Calculated properties

formula & space group & system & functional & result \\
\hline
Ni4As3Se5 & No. 146 & - & PBEsol & electronic density of states near the Fermi level (within about 0.4 eV) 0.526 states/eV per atom \\
BiSbSeTe2 & - & isolated sheet & r2SCAN & computed band gap 0.90 eV \\
MnPtSb & - & (110) film, about 11 Å thick, with Cu for the outermost Mn & PBE & electronic density of states near the Fermi level (within about 0.2 eV) 0.438 states/eV per atom; spin polarisation in the vicinity of the Fermi level 36.05 %; maximum local spin moment 3.846 μ_B \\
α-silicon nitride & - & neutral Vac_N defect (site 4 of 4), Si-rich case, periodic cell with 28 atoms & PBEsol & defect formation energy 3.77 eV \\